Computed values

bare Cu(111), reaction HfCp(NMe2)3 → C11H22HfN3* + H* (by C-H scission; HfCp(NMe2)3 = (cyclopentadienyl)tris(dimethylamido)hafnium) at a full inhibitor layer of trichloro(propyl)silane (bound by Si(nPr)Cl3 → SiC3H7Cl2* + Cl*; 2.0 per nm²), less one molecule per cell,, 1.48 nm² cell by r²SCAN+rVV10 (remark: an unconfirmed saddle; the inhibitors move aside, over an unknown barrier) → d(C–H) of the reacting pair at the TS 1.69 Å, d(H–Cu) of the reacting pair at the TS 1.73 Å, d(C–Cu) of the reacting pair at the TS 2.81 Å
a-Al₂O₃ (7.2 OH/nm²), ethanethiol adsorbed, lateral cell area: 1.11 nm² by HSE06-D3(BJ)//r²SCAN+rVV10 (remark: not checked against measurements; one patch of a glass that a learned potential made; the slab has a lower form) → molecular adsorption energy (negative if bound) -0.89 eV
Ca-substituted wurtzite ZnO (8.33% cation-site substitution), (0001) film, in-plane biaxial strain +1%, a single quasi-random Zn₄₄Ca₄O₄₈ configuration by DFT-r2SCAN (remark: not checked against measurements) → unit-cell edge length a 3.314 Å, unit-cell parameter c 5.161 Å
bare Ru(0001), reaction EtSH → SEt* + H* (dissociative adsorption), 1.01 nm² cell by r²SCAN+rVV10 (remark: not checked against measurements) → reactant adsorption energy (negative if bound) -1.94 eV, ΔE_rxn from the separated reactants to the product -3.37 eV
Cu₂O(100) with 5.6 bridging OH/nm² (model of native copper oxide), reaction Ru(EtCp)2 → C14H17Ru* + H* (by C-H scission, and then H2O leaves to the gas; Ru(EtCp)2 = bis(ethylcyclopentadienyl)ruthenium) at a full inhibitor layer of acetylacetone (enol) (bound by Hacac + OH* → C5H7O2* + H2O; 2.8 per nm²), lateral cell area: 1.43 nm² by r²SCAN+rVV10 → Bader net atomic charge of the reacting Cu at the saddle point 0.61 e, Bader net atomic charge of the reacting O at the saddle point -1.20 e, Bader net atomic charge of the reacting C at the saddle point -0.41 e, Bader net atomic charge of the reacting H at the saddle point 0.39 e
CCHCHCCHO(ads) → CCHCHC(ads) + HCO(ads) on Ir(111) by non-spin-polarized r²SCAN+rVV10//rev-vdW-DF2 in VASP (remark: the same calculation in rev-vdW-DF2 missed its lab check; these minima needn't be the lowest) → ETS − E_min, with min the local minimum just before the transition state 0.596 eV, Ea,rev from the local minimum directly following the TS 0.853 eV
M-phase (P21/c) HfO₂ (1̄01) film with 8 layers of metal ions and vacuum on both sides, adsorbate density 2 H₂O/35 Å² on each face by r²SCAN+rVV10 (remark: this method missed its lab check) → E_surf (mean of both faces, relative to the crystal and free H2O at 0 K) 0.2 J m-2, binding energy per adsorbed H₂O relative to the pristine film (negative for favorable binding) -1.742 eV
otherwise H-covered 4H-SiC(0001) with bilayer steps, reaction GeH4(g) → GeH3* + H* (dissociative adsorption; GeH3 goes to the C atom and H to the Si atom) at an atom of a step's edge and a top atom bonded to it (bare C and bare Si), 2.62 nm² cell by r²SCAN+rVV10 (remark: this method missed its lab check on barriers) → activation energy from the adsorbed state 0.31 eV, TS energy vs. separated reactants -0.19 eV, reverse barrier 2.27 eV
gas-phase reaction Hf(MeCp)(OEt)3 → Hf(MeCp)(OEt)2 + OEt by CCSD(T)//PBE0-D3(BJ) (remark: not checked against measurements) → bond dissociation enthalpy at 298 K 480.5 kJ/mol
perovskite SrTiO₃:La,Ga (1 La_Sr + 1 Ga_Ti per 8 f.u.), one quasirandom arrangement, vanishing stress tensor, sp. gr. P1, pseudocubic directions labeled so that a ≤ b ≤ c by DFT (LDA) (remark: the same calculation in PBEsol on the r2SCAN+rVV10 structure missed its lab check) → optical dielectric constant along the a axis 5.97, ε∞ (E ∥ b) 6.00, optical dielectric constant along the c axis 6.05
Lu-substituted wurtzite AlN (33.3% cation-site substitution), (0001) film, in-plane biaxial strain 0%, a single quasi-random Al₃₂Lu₁₆N₄₈ configuration, best (lowest) unconstrained path found for reversing P in 48 f.u. by r²SCAN+rVV10 → transition-state cell volume normalized per cation site 24.65 Å^3, c/a at the transition state 1.568, theoretical energy gap (at the transition state) 3.3 eV
a-InZnO (In:Zn = 2:1), In atom (neighbours O at 2.08, 2.08, 2.16 and 2.29 Å; H at 1.81 Å; nearest metal In at 2.99 Å; 1.81 Å from the defect) at an O vacancy holding one H (charge 0; as H on metal; the missing O was bonded to 3 In; nearest metals In at 1.7 Å, Zn at 2.4 Å, In at 2.5 Å, Zn at 2.5 Å and Zn at 3.2 Å) by HSE06 on r²SCAN geometries (remark: not checked against measurements; a learned potential made the glass; the structure isn't a minimum in HSE06; it may ionize in a larger cell; this method's Ga and In couplings were 30 to 70% too small in two measured radicals; the isotropic part lacks core polarization; this form is never the stable one in HSE06) → A_iso(¹¹⁵In) -133 MHz, principal ¹¹⁵In hyperfine coupling constant of least magnitude -113 MHz, ¹¹⁵In A-tensor principal value (middle by absolute value) -141 MHz, largest-magnitude eigenvalue of the In-115 hyperfine matrix -147 MHz
oxidative attack of H₂O₂ together with HF on the Si–Si bond of the silicon model cluster Si(SiH₃)(OH)₂-SiH₃ in water, 3 further explicit waters, etchant at 1 mol/L, its parts already together, an alternative to the lowest path found, multistep oxidation by r²SCAN-D4/SMD//B3LYP-D4 (remark: this method missed its lab check) → activation free energy at 25 °C (largest rise from the reactants or any earlier minimum) 67.6 kJ/mol
amorphous In-Ga-Zn oxide (In:Ga:Zn = 1:3:2), Zn atom (bonded to 4 O; 3.61 Å from the defect) at interstitial H (charge -1; as H on metal; nearest metals Ga at 1.5 Å, Zn at 2.5 Å, In at 2.5 Å, Ga at 3.0 Å and Zn at 3.4 Å) by DFT-r2SCAN (remark: such values missed their lab check; a learned potential made the glass; usually not the lowest form at this charge; the sign means little, as η is near 1) → electric quadrupole interaction constant C_Q(⁶⁷Zn) 17.8 MHz, ηQ 0.90
monoclinic (P21/c) ZrO₂ with Ta on 12.5% of cation sites and N on 6.25% of anion sites, zero external stress, random alloy modelled by one Zr₂₈Ta₄O₆₀N₄ SQS by r²SCAN+rVV10 → cell angle beta 99.3 °, cell volume normalized per cation site 34.72 Å^3
an isolated pair of neutral Ca and Ta atoms, lowest electronic state found, the interaction energy over the bare nuclei's repulsion by scalar-relativistic r²SCAN (remark: not checked against measurements; lacks spin-orbit coupling, which matters here) → screening function φ(1.6 Å) 0.000778, screening function φ(1.8 Å) 0.000326, screening function φ(2 Å) 0.000104, screening function φ(2.2 Å) -1.59e-05, screening function φ(2.4 Å) -8.63e-05
Te-doped 3C-SiC (F-43m, 7.6×10²⁰ cm⁻³, 1.56% of Si sites substituted), periodic neutral impurities, r2SCAN lattice of the undoped host, spin-orbit coupling neglected by HSE06 on r²SCAN geometries (remark: not checked against measurements) → ratio of doped to pristine band group velocity at the Fermi level, with supercell folding corrected for 1, spectral weight of the unfolded band at the Fermi surface 92 %, Te character of the band at the Fermi surface 11 %, replaced-atom character of the undoped band at the Fermi surface 1.1 %
Ti2CN (space group I41/amd), Co on N's site, an ordered alloy by RPBE on r²SCAN geometries (remark: not checked against measurements) → E_sol(Co) vs. bulk Co and N₂ 5.46 eV
CH₃C(CH₃)NC(CH₃)N(a) → CH₃C(CH₂)NC(CH₃)N(a) + H(a) on NiAl(110)-Al/Ni by r²SCAN+rVV10//rev-vdW-DF2 (remark: not checked against measurements) → reaction energy with each species adsorbed separately 0.06 eV
amorphous SiO2 with 4.1 OH per nm², reaction O-[C4H12NSi]* + Hf(OiPr)4 → O-Hf(OiPr)3* + [C4H12NSi]OiPr (Hf(OiPr)4 = tetraisopropoxohafnium) at a full inhibitor layer of bis(dimethylamino)dimethylsilane (bound by SiMe2(NMe2)2 + H* → SiC4H12N* + C2H7N; 2.1 per nm²), less one molecule per cell,, 1.45 nm² cell by HSE06-D3(BJ)//r²SCAN+rVV10 (remark: not checked against measurements; an unconfirmed saddle; crowded by its periodic images; one patch of a glass that a learned potential made; the reference layer relaxed to a lower form; the slab has a lower form) → activation barrier from the adsorbed state 1.89 eV
gaseous GaMeCl2, name: dichloro(methyl)gallium by PBE0-D3(BJ)//ωB97X-D3(BJ) → vertical ionization energy 10.76 eV
tetragonal (P42/nmc) ZrO2 with Ca on 3.12% of the cation sites and compensating vacancies on 1.56% of the O sites, clamped to the polar phase's (111) plane at -2% biaxial strain, in its own lowest orientation, one quasi-random Zr31CaO63 cell by DFT (LDA) (remark: not checked against measurements) → mean optical dielectric constant 5.52
a-InZnO (In:Zn = 1:1), O atom (bonded to 4 Zn; 2.84 Å from the defect) at an O vacancy holding one H (charge +1; as H on metal; the missing O was bonded to 1 In and 3 Zn; nearest metals Zn at 1.9 Å, Zn at 2.0 Å, Zn at 2.1 Å, Zn at 2.7 Å and In at 3.0 Å) by DFT-r2SCAN (remark: not checked against measurements; a learned potential made the glass; includes a lasting rearrangement of the glass; without the cell's charged background, about 0.2 eV higher per unit of positive charge; with the core hole its sign may differ) → ΔEB(O 1s, initial state) with respect to the pristine-film O average 0.14 eV, initial-state ΔBE(O 1s) vs. the same atom without the defect 0.13 eV
InGaZnO₄ in the amorphous phase, O atom (bonded to 1 Ga and 3 Zn; 2.77 Å from the defect) at interstitial H (charge -1; as a hydroxyl; nearest metals Zn at 2.4 Å, Zn at 2.4 Å, Zn at 2.4 Å, Zn at 2.9 Å and Zn at 3.0 Å) by LAK on r²SCAN geometries (remark: such values missed their lab check; a learned potential made the glass; metals trap two of the electrons, and in HSE06 such forms are almost never as stable as charge +1; includes a lasting rearrangement of the glass) → C_Q(¹⁷O) 2.96 MHz